orthorhombic germanium(II) sulfide in Pnma, (100) plane strained biaxially by +2% by rSCAN -> average electron effective mass 0.30 mₑ
W₂SSe₃ in C2/m, applied [010]–[100] shear of +4.5% by GFN1-xTB (tight binding) (remark: doubtful) -> average electron effective mass 0.62 mₑ
h-boron nitride in P6₃/mmc by rev-vdW-DF2 -> average electron effective mass 0.52 mₑ
CsCdF2I in Pmmm by DFT (PBEsol) -> average electron effective mass 0.35 mₑ
SnHf₃O₈ in P3m1, (101̄0) plane strained biaxially by -1% by DFT (PBE) -> average electron effective mass 1.04 mₑ
TaNbO5 in Pmn21 by DFT (PBEsol) -> average electron effective mass 0.54 mₑ
As₄P₃Cl₃ in Pc, (001) plane strained biaxially by +1.5% by PBE+D3(BJ) -> average electron effective mass 0.53 mₑ
CdZnSSe in P3m1, (0001) plane strained biaxially by -1% by DFT (PBEsol) -> average electron effective mass 0.08 mₑ
LiBr in P63/mmc by DFT (PBE) -> average electron effective mass 0.36 mₑ
4H-carborundum in P6₃mc, (0001) plane strained biaxially by +2% by GFN1-xTB (tight binding) -> average electron effective mass 0.55 mₑ [expt.: unstrained SiC (4H, P63mc): electron mass = 0.36 m_e (300 K)]
lead zirconate titanate 50/50 in P4mm by DFT (PBEsol) (remark: doubtful) -> average electron effective mass 0.82 mₑ
Pb₂SSe in C2/m by r2SCAN meta-GGA (remark: doubtful) -> average electron effective mass 0.16 mₑ
WSSe, sheet, +1% uniaxial strain along a shortest lattice vector by DFT (PBEsol) -> average electron effective mass 0.31 mₑ
Cd₄ZnS₃Se₂ in R3m, (0001) plane strained biaxially by +2.4% by mBJ -> average electron effective mass 0.22 mₑ
KMgBiH₆ in P3m1 by r2SCAN meta-GGA -> average electron effective mass 0.77 mₑ
germanium oxide in C222₁, (001) plane strained biaxially by +2% by DFT (PBE) -> average electron effective mass 0.70 mₑ